| compound | symmetry | system | theory | remark | result |
|---|---|---|---|---|---|
| the aqueous conversion of [Ti(C6H13NO3)(OH)2] (distorted octahedral, singlet, ligand bound by 2 alcohol O, 1 alcohol OH and 1 amine N, protonated at coordinated alcohol O) to [Ti(C6H12NO3)(OH)(H2O)] (octahedral, singlet, ligand bound by 3 alcohol O and 1 amine N) | - | balanced by liquid water; ligand, in any protonation state: triethanolamine | LC-ωPBE-D3(BJ)/SMD//B3LYP-D4 with no outer waters | not checked against measurements | standard-state Gibbs free energy change (25 °C) 3.3 kJ mol⁻¹ |
| zinc-blende ZnSe | F-43m | Ba on Zn's site, with the pure elements as reservoirs | rev-vdW-DF2 with HSE06 band edges | not converged with the cell's size; not checked against measurements | ΔH_f (E_F = E_VBM + E_g/2) -0.64 eV; q minimizing the formation energy E_f(q) at E_F = E_g/2 above the VBM 0.00 e |
| reactant complex of the gas-phase protolysis Mo((CH3)3CN)2Cl2 + N2H4 → Mo((CH3)3CN)2(NH2NH)Cl + HCl | - | spin-zero state | ωB97M-V//ωB97X-D3(BJ) | not checked against measurements | ΔH_298 with respect to the isolated reactants -78.9 kJ mol⁻¹ |
| bulk Y2O3 | Ia-3 | etch reaction 1/2 Y2O3(s) + 3 HCl(g) + PEt3(g) → YCl3(PEt3)(g) + 1.5 H2O(g) | ωB97M-V//r2SCAN+rVV10 | only r2SCAN+rVV10 has a lab check's verdict | overall reaction energy per atom removed -0.25 eV |